Crystal; Symmetry; Method; Remark; Formation energy [eV/atom]; observed
LaCu4; I4/mmm; HSE06; -; -0.09; -
PdCaTe; F-43m; rVV10; -; -1.06; -
BaSF; C2/m; LDA; -; -2.85; -
V2ZrC2; R-3m; HSE06; -; -0.66; -
Al4P3As; R3m; PET-OMAD-S+D3(BJ) (machine-learned potential); -; -0.47; -
NbYSe4; I4_1/a; MACE-MPA-0+D3(BJ) (machine-learned potential); -; -0.99; -
NbCu; P63/mmc; PET-MAD-S 1.6 (machine-learned potential); doubtful: it relaxed to a cell whose proportions differ from the given one's by over 8%; 0.62; -
ZnAl2TiO6; R3; GGA-PBEsol; -; -2.79; -
NiSrSi; P4/nmm; r2SCAN+rVV10; -; -0.52; -
YZrSn4; F-43m; PET-MAD-S 1.6 (machine-learned potential); -; 0.02; -
Mg3SrS4; P4/mmm; GGA-PBEsol; -; -1.55; -
AuIrPdTi; I-4m2; HSE06; -; -0.54; -
Ca2AgCd; Fm-3m; OFR2; -; -0.27; -
ZnSe; P6_3/mmc; GGA-PBEsol; -; -0.39; ZnSe (F-43m): formation enthalpy -159.1 kJ/mol (298 K)
YMgNO; Pmc2_1; GGA-PBEsol; -; -2.13; -
TaSc3O7; C222_1; HSE06; -; -3.44; -